First-principles data

When the etch step F2(g) → F (on a further Si) + F (on the site's neighbour Si and the site's own Sn), with the surface's Si-Sn (the named bond) parted (the first reaction of F2 near the Sn-Si back bond of (*Si)2SnF2; once the site has reacted with 1 F2; Sn in place of the reacting Si atom) on F/Si(100)-(2×1) with F-Si-Si-F dimers (computational cell spanning 1.18 nm² in the surface plane) is calculated with r2SCAN+rVV10 (remark: the saddle may be that of another motion; so low a frequency is only rough), the lower bound for the imaginary wavenumber at the transition state is 37 cm-1. When the etch step (*O)3SiF + HCOOH(g) → (*O)2SiF(OCHO) + *OH (HCOOH breaking the Si-O back bond) on amorphous SiO2 with 4.1 OH per nm² (at the Si that starts bonded to F at 1.59, O at 1.60, O at 1.61 and O at 1.63 Å, whose 1.63 Å bond breaks, 1.45 nm² cell) is calculated with r2SCAN+rVV10 (remark: one patch of a glass that a learned potential made; one site of one small amorphous model; the reference surface relaxed to a lower form; the surface is metastable, as it has a lower form; so low a frequency is only rough), the lower bound for the imaginary wavenumber at the transition state is 74 cm-1.